Simulation summary

Q: What does r²SCAN+rVV10 give for the reaction O-H* + O-Zr(C5H5)(NMe2)2* → (O)2Zr(C5H5)(NMe2)* + HNMe2 (later ligand exchange; following O-H* + ZrCp(NMe2)3 → O-Zr(C5H5)(NMe2)2* + HNMe2; the grafted Zr is bonded to one O of the surface) on a-SiO2 surface, OH coverage 4.1 nm⁻² (1.45 nm² supercell) (remark: one patch of a glass that a learned potential made)?
A: The length of the new Zr-O bond in the product is 2.04 Å.

Q: What does r²SCAN+rVV10 give for the reaction O-H* + ZrCl4 → O-ZrCl3* + HCl (first ligand exchange) on hydroxylated (0001) surface of wurtzite-type ZnO, bearing 5.6 bridging OH groups per square nanometre (1.08 nm² supercell) (remark: the polar slab has an unscreened field)?
A: The length of the new Zr-O bond in the product is 1.83 Å.

Q: What does r²SCAN+rVV10 give for the reaction O-H* + ZrCp(NMe2)3 → O-Zr(C5H5)(NMe2)2* + HNMe2 (ZrCp(NMe2)3 = (cyclopentadienyl)tris(dimethylamido)zirconium) on amorphous HfO2 with 6.7×10¹⁴ OH/cm² (surface cell area 1.19 nm²) (remark: one patch of a glass that a learned potential made)?
A: The length of the new Zr-O bond in the product is 2.26 Å.

Q: What does r²SCAN+rVV10 give for the reaction O-H* + Zr(NEtMe)4 → O-Zr(NEtMe)3* + HNEtMe (first ligand exchange) on hydroxylated monoclinic ZrO2(-111) surface with a bridging OH density of 4.5 nm⁻² (1.33 nm² supercell)?
A: The length of the new Zr-O bond in the product is 2.34 Å.

Task: estimate the r²SCAN+rVV10 result for the reaction O-H* + Zr(NMe2)4 → O-Zr(NMe2)3* + HNMe2 (first ligand exchange) on hydroxylated α-Al2O3(0001), with 15.3 bridging OH per nm² (1.37 nm² cell).
Answer: length of the new Zr-O bond in the product 2.07 Å

Q: What does r²SCAN+rVV10 give for the reaction O-H* + ZrCl4 → O-ZrCl3* + HCl (first ligand exchange) on Ge(100)-(2×1) with one OH and one H per dimer, all OH on the same side of the dimer row (1.28 nm² supercell)?
A: The length of the new Zr-O bond in the product is 1.91 Å.

Q: What does r²SCAN+rVV10 give for the reaction O-H* + ZrCp(NMe2)3 → O-Zr(C5H5)(NMe2)2* + HNMe2 (first ligand exchange) on a-Ta2O5 surface, OH coverage 4.7 nm⁻² (1.27 nm² supercell) (remark: one patch of a glass that a learned potential made)?
A: The length of the new Zr-O bond in the product is 2.05 Å.